DFT-r2SCAN predicts that K2Mn5Sb4 [P-4m2] has a crystallographic density Dx of 4.58 g/cc, an E_hull (compound itself excluded from the hull) of 36 meV per atom and a cohesive energy (E_coh) of 2.91 eV atom⁻¹.
DFT-PBE gives orthorhombic B₆CoCrSc [#51] a crystallographic density Dx of 4.92 g/cc, an E_hull (compound itself excluded from the hull) of 22 meV per atom, a cohesive energy (E_coh) of 6.20 eV atom⁻¹ and a D(EF) of 0.33 per eV per atom.
DFT-r2SCAN predicts that monoclinic B₁₆Ca₃MgO₂₈ [#6] has a crystallographic density Dx of 3.29 g/cc and a cohesive energy (E_coh) of 6.63 eV atom⁻¹.
r2SCAN+U gives Ni3TeO6 [R-3] a crystallographic density Dx of 6.10 g/cc and an E_hull (compound itself excluded from the hull) of 47 meV per atom.
DFT-r2SCAN gives rhombohedral ClLi₇N₂ [#166] a crystallographic density Dx of 1.58 g/cc, an E_hull (compound itself excluded from the hull) of 1 meV per atom and a cohesive energy (E_coh) of 2.97 eV atom⁻¹.
DFT-PBE predicts that CsCaScTe3 [Cmcm] has a crystallographic density Dx of 3.95 g/cc, an E_hull (compound itself excluded from the hull) of 25 meV per atom and a cohesive energy (E_coh) of 3.66 eV atom⁻¹.
DFT-r2SCAN gives hexagonal barium monoferrite (BaFe₂O₄) [#182] a crystallographic density Dx of 4.63 g/cc and a cohesive energy (E_coh) of 5.40 eV atom⁻¹. When BaFe2O4 (hexagonal, P63/mmc) is measured, the density is 4.78 g/cm³ (298 K, X-ray).
DFT-r2SCAN gives cubic Fe₃Ge [#221] a crystallographic density Dx of 8.11 g/cc, an E_hull (compound itself excluded from the hull) of -41 meV per atom, a cohesive energy (E_coh) of 4.54 eV atom⁻¹ and a D(EF) of 0.35 per eV per atom.
DFT-r2SCAN predicts that rhombohedral Fe₃Gd₂Mn [#166] has a crystallographic density Dx of 8.54 g/cc, an E_hull (compound itself excluded from the hull) of 55 meV per atom, a cohesive energy (E_coh) of 4.17 eV atom⁻¹ and a D(EF) of 1.14 per eV per atom.
DFT-r2SCAN predicts that hexagonal GaNiTi [#194] has a crystallographic density Dx of 7.19 g/cc, a cohesive energy (E_coh) of 4.61 eV atom⁻¹ and a D(EF) of 0.47 per eV per atom.
DFT-r2SCAN predicts that tetragonal AuCa₄Cd₂Hg [#123] has a crystallographic density Dx of 6.18 g/cc, an E_hull (compound itself excluded from the hull) of 14 meV per atom, a cohesive energy (E_coh) of 2.33 eV atom⁻¹ and a D(EF) of 0.59 per eV per atom.
DFT-r2SCAN predicts that tetragonal La₃N₇W₂ [#139] has a crystallographic density Dx of 8.90 g/cc, an E_hull (compound itself excluded from the hull) of 65 meV per atom, a cohesive energy (E_coh) of 6.37 eV atom⁻¹ and a D(EF) of 0.14 per eV per atom.
DFT-r2SCAN gives cubic Cr₂FeSe₄ [#227] a crystallographic density Dx of 5.43 g/cc, an E_hull (compound itself excluded from the hull) of 4 meV per atom, a cohesive energy (E_coh) of 3.82 eV atom⁻¹ and a D(EF) of 0.07 per eV per atom. Experimentally, Cr2FeSe4 (monoclinic, NiAs-related, C2/m) has a density of 5.71 g/cm³ (X-ray).
DFT-r2SCAN gives SrLaMgAg [F-43m] a crystallographic density Dx of 4.82 g/cc, an E_hull (compound itself excluded from the hull) of 107 meV per atom, a cohesive energy (E_coh) of 2.68 eV atom⁻¹ and a D(EF) of 0.76 per eV per atom.
r2SCAN+rVV10 predicts that orthorhombic I₂Li₅N [#71] has a crystallographic density Dx of 3.14 g/cc, an E_hull (compound itself excluded from the hull) of -13 meV per atom and a cohesive energy (E_coh) of 2.92 eV atom⁻¹.
DFT-r2SCAN gives tetragonal IrPtSi₂Th [#129] a crystallographic density Dx of 12.67 g/cc, a cohesive energy (E_coh) of 6.77 eV atom⁻¹ and a D(EF) of 0.634 per eV per atom.
DFT-r2SCAN gives cubic Ru₃Ta [#225] a crystallographic density Dx of 13.25 g/cc, a cohesive energy (E_coh) of 6.67 eV atom⁻¹ and a D(EF) of 0.69 per eV per atom.
r2SCAN+U gives tetragonal Ni₆O₁₁U₂ [#139] a crystallographic density Dx of 7.14 g/cc.
DFT-r2SCAN gives monoclinic potassium germyl (KGeH₃) [#11] a crystallographic density Dx of 2.27 g/cc, an E_hull (compound itself excluded from the hull) of -29 meV per atom and a cohesive energy (E_coh) of 2.53 eV atom⁻¹.
r2SCAN+U predicts that manganese metasilicate clinopyroxene has a crystallographic density Dx of 3.78 g/cc and an E_hull (compound itself excluded from the hull) of -1 meV per atom. In the lab, it shows a density of 3.819 g/cm³ (primitive clinopyroxene).
r2SCAN+D4 gives monoclinic AtAuO₂ [#12] a crystallographic density Dx of 9.91 g/cc and an E_hull (compound itself excluded from the hull) of 250 meV per atom.
DFT-r2SCAN predicts that MnTc2O8 [C2/c] has a crystallographic density Dx of 3.73 g/cc, an E_hull (compound itself excluded from the hull) of 6 meV per atom and a cohesive energy (E_coh) of 5.13 eV atom⁻¹.
DFT-r2SCAN predicts that rhombohedral C₅Sc₃Ti₂ [#166] has a crystallographic density Dx of 4.11 g/cc, an E_hull (compound itself excluded from the hull) of 30 meV per atom, a cohesive energy (E_coh) of 6.67 eV atom⁻¹ and a D(EF) of 0.24 per eV per atom.
r2SCAN+U+rVV10 gives SrCrO2 [Cmcm] a crystallographic density Dx of 4.92 g/cc and an E_hull (compound itself excluded from the hull) of 72 meV per atom.